Simulation summary

tetragonal Mg2HgZnSe4 in I-4 by HSE12s -> alloy formation enthalpy from the I-42m parent compounds Hg3ZnSe4 and Mg3ZnSe4 1.307 meV/atom